{"compound": "otherwise H-passivated (110) surface of Si", "system": "band of the twist of BH2 bonded to two Ge (mixed with the wag of H bonded to B and Ge; one mode per cell) at the reacting site after the step B2H6(g) → BH3* + BH3(g) (at two bonded surface atoms (bare Ge and bare Ge)), A_cell = 1.3 nm²", "method": "PBEsol", "remark": "not checked against measurements; the product may have lower forms", "out-of-plane IR intensity per cell [km/mol]": 0.8}
{"compound": "intermediate in the aqueous oxidation of the Si-Si bond of Si(OH)2-Si on an edge of a ten-atom cage cut from silicon and capped with H, as on a (100) face (a cluster model of silicon) by H2O2 with HF", "system": "3 further explicit waters, etchant at 1 mol/L, its parts already together, multistep oxidation; at this point: adduct", "method": "B3LYP-D4/C-PCM", "distance between the central Si and the leaving Si [Å]": 2.384}
{"compound": "amorphous Al2O3 on amorphous InGa3Zn2O8", "system": "Al atom (bonded to 5 O at 1.81 to 2.11 Å; 2.0 Å from the defect's centre; 2.5 Å into the amorphous Al2O3 from the interface) at an O vacancy (charge 0; 1.9 Å into the amorphous Al2O3 from the interface) in a stack", "method": "r2SCAN ΔSCF on HSE06 geometries", "remark": "atoms' shifts narrowly missed their lab check; one small model of the interface; the frozen core made Al's shifts 12% off in test molecules", "Al 2p chemical shift relative to the same atom in the absence of the defect [eV]": 0.53}
{"compound": "beta-Si3N4", "system": "germanium–phosphorus defect pair (GeSi–PSi), charge 0, spin 1/2, about C1 symmetry, nucleus: Si with 4 N at 1.74 Å, 4.52 Å from the atom with the most spin", "method": "HSE06", "remark": "this charge is never the stable one; the isotropic part lacks core polarization", "isotropic part of the ²⁹Si hyperfine tensor [MHz]": -16.4, "anisotropic ²⁹Si hyperfine constant b (A∥ = a + 2b) [MHz]": -0.94}